First-principles data

Compound; Space group; Functional; Remark; ΔE_mix vs. C2/m BaBi2O4 and C2/m BaSb2O4 [meV per atom]
BaBiSbO4; C2/m; HSE06+D3(BJ); doubtful: it includes the strain energy of another functional's geometry; -3.945